We ran DFT-PBEsol on Co1 Mn1 Pt2 (space group Pmmm) and found that its formation energy is -0.22 eV per atom. We ran DFT-PBEsol on SrBiCuO3 (space group Cmcm) (remark: doubtful: it includes the strain energy of another functional's geometry) and found that its formation energy is -1.44 eV per atom.